compound & symmetry & case & method & ionization energy [eV] \\
\hline
V2Se3 & P21/m & (010) surface, 9.8 Å film & r²SCAN & 5.22 \\